First-principles data

r²SCAN+rVV10 gives Cu5InTe4 (P1) a mass density of 6.71 g/cm3, a decomposition energy (negative if stable) of 67 meV per atom and a cohesive energy per atom of 3.44 eV per atom.
GGA-PBEsol gives Fe3BeSi2 (P-3m1) a mass density of 6.62 g/cm3, a decomposition energy (negative if stable) of -5 meV per atom and a D(E$_F$) of 0.90 per eV per atom.
r²SCAN+rVV10 predicts that Co$_3$S$_5$Ti (Cm) has a mass density of 3.90 g/cm3, a decomposition energy (negative if stable) of 131 meV per atom, a cohesive energy per atom of 4.65 eV per atom and a D(E$_F$) of 0.05 per eV per atom.
r²SCAN predicts that VWN3 (P21/c) has a mass density of 9.39 g/cm3, a cohesive energy per atom of 6.16 eV per atom and a D(E$_F$) of 0.155 per eV per atom.
r²SCAN+rVV10 gives GeIr$_2$O$_7$ (P2$_1$/c) a mass density of 9.07 g/cm3, a decomposition energy (negative if stable) of 92 meV per atom, a cohesive energy per atom of 5.00 eV per atom and a D(E$_F$) of 0.13 per eV per atom.
r²SCAN predicts that InNbO3 (P-1) has a mass density of 5.90 g/cm3, a decomposition energy (negative if stable) of 25 meV per atom, a cohesive energy per atom of 5.80 eV per atom and a D(E$_F$) of 0.05 per eV per atom.
r²SCAN gives FeAl2Ge (Pmma) a mass density of 4.92 g/cm3, a decomposition energy (negative if stable) of 37 meV per atom, a cohesive energy per atom of 4.08 eV per atom and a D(E$_F$) of 0.05 per eV per atom.
r²SCAN predicts that B$_2$Ru$_3$Ti (Cm) has a mass density of 9.05 g/cm3, a decomposition energy (negative if stable) of -8 meV per atom, a cohesive energy per atom of 6.56 eV per atom and a D(E$_F$) of 0.26 per eV per atom.